Hf4BO3 (Pm-3m) by LDA → density of states within about 0.2 eV of the Fermi level 0.434 states/eV per atom
In3AlN2As2 (Cm) by AM05 → density of states within about 0.2 eV of the Fermi level 0.053 states/eV per atom
In2Se (Fmm2), at 6 GPa by TM → density of states within about 0.2 eV of the Fermi level 0.284 states/eV per atom, mean Fermi velocity 11.21 10⁵ m/s
MgCd3O4 (Pmmm), +3% biaxial strain in the (001) plane by TPSS → density of states within about 0.2 eV of the Fermi level 0.072 states/eV per atom
RuPtP (F-43m) by SCAN → density of states within about 0.2 eV of the Fermi level 0.328 states/eV per atom, mean Fermi velocity 8.970 10⁵ m/s
Zr3O (P6_322), at 20 GPa by rSCAN → density of states within about 0.2 eV of the Fermi level 0.543 states/eV per atom
SrMg2Pd (Cmcm) by r2SCAN (remark: doubtful: the k-mesh, or the interpolation on it, may be too coarse) → density of states within about 0.2 eV of the Fermi level 0.599 states/eV per atom
Sr2Cu2Al (R-3m) by PBEsol → density of states within about 0.2 eV of the Fermi level 0.674 states/eV per atom
Pt4CuZn3 (I4/mmm), +3% biaxial strain in the (110) plane by PBEsol → density of states within about 0.2 eV of the Fermi level 0.293 states/eV per atom, energy relative to the unstrained cell 24.60 meV/atom, mean in-plane stress, positive in tension 9.253 GPa
TiOsFeAl (F-43m) by WC → density of states within about 0.2 eV of the Fermi level 0.858 states/eV per atom, mean Fermi velocity 2.645 10⁵ m/s, spin polarisation near the Fermi level -48.38 %, largest spin moment on one atom 0.763 μB
MnAgGa2 (P4/mmm) by MS2 → density of states within about 0.2 eV of the Fermi level 0.300 states/eV per atom, mean Fermi velocity 5.409 10⁵ m/s, spin polarisation near the Fermi level 12.64 %, largest spin moment on one atom 2.273 μB
Ti2Ag (I4/mmm) by PBEsol → density of states within about 0.2 eV of the Fermi level 0.718 states/eV per atom, mean Fermi velocity 3.233 10⁵ m/s
RbAg3I6 (Cmmm), at 6 GPa by MS-PBEl → density of states within about 0.2 eV of the Fermi level 0.440 states/eV per atom
Ni5GaP (P4/mmm) by optB88-vdW → density of states within about 0.2 eV of the Fermi level 0.200 states/eV per atom
NbPt (Pmma), +1.2% shear strain between [010] and [001] by PBEsol → density of states within about 0.2 eV of the Fermi level 0.836 states/eV per atom, mean Fermi velocity 4.124 10⁵ m/s, energy relative to the unstrained cell 0.584 meV/atom, shear stress 0.970 GPa
MnPd2In (Fm-3m), +3% biaxial strain in the (001) plane, other dimensions held by HISS → density of states within about 0.2 eV of the Fermi level 0.315 states/eV per atom, spin polarisation near the Fermi level -12.92 %, largest spin moment on one atom 4.620 μB [lab value: unstrained MnPd2In (cubic, Fm-3m): ordered moment 4.3 μB (for Mn, 4.2 K)]
ZrTe (P-6m2) by v2-sregTM → density of states within about 0.2 eV of the Fermi level 0.158 states/eV per atom, mean Fermi velocity 2.635 10⁵ m/s
SrMnZnAs (P4/nmm) by HSE06 → density of states within about 0.2 eV of the Fermi level 0.394 states/eV per atom, spin polarisation near the Fermi level -33.86 %, largest spin moment on one atom 4.413 μB
VPt4Si5 (P3m1), +2.4% biaxial strain in the (0001) plane by HSE06 → density of states within about 0.2 eV of the Fermi level 0.248 states/eV per atom, energy relative to the unstrained cell 18.31 meV/atom, mean in-plane stress, positive in tension 7.420 GPa
Hf3Zr3PtSb2 (P-62m), +2% biaxial strain in the (0001) plane, other dimensions held by MS-B86bl → density of states within about 0.2 eV of the Fermi level 0.563 states/eV per atom, energy relative to the unstrained cell 15.81 meV/atom, mean in-plane stress, positive in tension 5.709 GPa
Hf5Bi4 (I4/m), -0.8% biaxial strain in the (001) plane by LDA → density of states within about 0.2 eV of the Fermi level 1.076 states/eV per atom
Nb3Au2 (I4/mmm), -1.5% uniaxial strain along [001] by AM05 → density of states within about 0.2 eV of the Fermi level 0.670 states/eV per atom
YMnGe2 (Cmcm) by PBEsol (remark: not the ground state) → density of states within about 0.2 eV of the Fermi level 0.623 states/eV per atom, spin polarisation near the Fermi level -28.07 %, shear modulus (Hill average) 27.87 GPa, Young's modulus (Hill average) 76.39 GPa, largest spin moment on one atom 2.033 μB, Poisson's ratio (Hill average) 0.370
Sb4SSe5 (C2/m), -3.6% biaxial strain in the (001) plane, other dimensions held by MS1 → density of states within about 0.2 eV of the Fermi level 0.151 states/eV per atom
TiSTe (P2/m) by PBEsol → density of states within about 0.2 eV of the Fermi level 0.357 states/eV per atom
V2InN (R3m) by r2SCAN → density of states within about 0.2 eV of the Fermi level 0.728 states/eV per atom, mean Fermi velocity 3.010 10⁵ m/s
BaAu3Cu2 (P6/mmm), on the lattice of BaPt3Cu2 by HSE06 → density of states within about 0.2 eV of the Fermi level 0.301 states/eV per atom, shear modulus (Hill average) 44.47 GPa, Young's modulus (Hill average) 120.7 GPa, elastic constant C11 197.1 GPa, elastic constant C12 113.1 GPa, elastic constant C13 108.7 GPa
TiVO4 (I-4m2) by LDA → density of states within about 0.2 eV of the Fermi level 0.531 states/eV per atom, spin polarisation near the Fermi level 87.73 %, largest spin moment on one atom 0.854 μB
LaZn3Al (I4mm), -0.8% uniaxial strain along [110] by HLE17 → density of states within about 0.2 eV of the Fermi level 0.645 states/eV per atom
ScCu2GeP (I4mm), on the lattice of YCu2GeP by HSE06 → density of states within about 0.2 eV of the Fermi level 0.425 states/eV per atom
La2Pt3ZnSn4 (P-4m2), -1.5% biaxial strain in the (001) plane by r2SCAN → density of states within about 0.2 eV of the Fermi level 0.379 states/eV per atom, mean in-plane stress, positive in tension -0.752 GPa
MoPt2Se4STe (Cm) by HLE17 → density of states within about 0.2 eV of the Fermi level 0.361 states/eV per atom